{"formula": "zinc blende Al0.67Sc0.33N with C on 2.08% of the anion sites and O on 2.08% of the anion sites", "case": "zero stress, one Al₃₂Sc₁₆CN₄₆O special quasirandom structure (SQS)", "xc": "HSE06 on r2SCAN+rVV10 geometries", "remark": "not checked against measurements", "valence-band maximum relative to that of the wurtzite phase, aligned at the anions [eV]": -0.11, "conduction band minimum relative to that of the wurtzite phase, anion-aligned [eV]": -0.63}
{"formula": "indium and yttrium co-doped AlN, hexagonal BN-like polymorph with planarity enforced, 16.7% and 16.7% of cation sites respectively", "case": "zero stress, one Al₃₂In₈Y₈N₄₈ special quasirandom structure (SQS)", "xc": "HSE06 on r2SCAN+rVV10 geometries", "remark": "this method missed its lab check", "calculated band gap (counting any defect levels) [eV]": 2.77}
{"formula": "monoclinic HfO₂", "case": "(Lu_Hf–Lu_Hf) defect complex, charge -1, spin 1/2, about C1 symmetry, nucleus: Lu with 7 O at 2.15 to 2.32 Å, part of the defect, 2.3 Å from the atom with the most spin", "xc": "PBEsol on HSE06 geometries", "remark": "this charge is never the stable one", "site spin magnetisation (Voronoi-cell integration) [electrons]": 0.010}
{"formula": "amorphous SrTiO3", "case": "reaction Ti-O + NH3 → Ti-NH2 + H-O of one molecule with one Ti-O bond, at one 1.83 Å bond picked as typical, with the attacked Ti bonded to 5 O, and the leaving O to 2 Ti and 2 Sr at angles of 90°, 94° and 129° to the bond", "xc": "transition-state theory on r2SCAN+rVV10", "remark": "not checked against measurements; a learned potential made the glass; other bonds change too; the search is unsure in glasses with a metal; includes the molecule's move from another atom, where it may react more easily; the attacked bond doesn't fully break; no tunnelling or back reaction", "log10(k/s⁻¹) at 400 °C, with the molecule already next to the bond": 5.7, "log10(k/s⁻¹) at 900 °C, with the molecule already next to the bond": 8.8}